| Crystal | Symmetry | Theory | Energy of formation [eV/atom] |
|---|---|---|---|
| ZnAlPS | R3m | r²SCAN | -0.87 |
| Ca2HgAsP | Cmc2_1 | r²SCAN | -1.01 |
| La6Y5Mg | Immm | r²SCAN | 0.02 |
| SrRh2B2 | I4/mmm | r²SCAN | -0.61 |
| C14H23NO2 | P-1 | r2SCAN+rVV10 | -0.23 |
| ScMg2Zn | I4/mmm | r²SCAN | -0.19 |
| RbAgPuSeS2 | P2_1/m | r2SCAN+rVV10 | -1.36 |
| PtAuZn2 | I4/mmm | r²SCAN | -0.40 |
| KSr2Nb3O9 | P-3m1 | r²SCAN | -3.03 |
| Zr2Ir3Ga | P6_3/mmc | r²SCAN | -0.86 |
| TiRh2P12 | C2/c | r²SCAN | -0.51 |
| Y3Os2O10 | P-1 | r²SCAN | -2.51 |
| Sn6As2Se3S | C2/m | r2SCAN+rVV10 | -0.29 |
| LiCdSI | R3m | r2SCAN+rVV10 | -1.03 |
| RaSr2Sb2 | P-3m1 | r2SCAN+rVV10 | -1.23 |
| CaLa2Rh4As3 | P-4m2 | r²SCAN | -1.02 |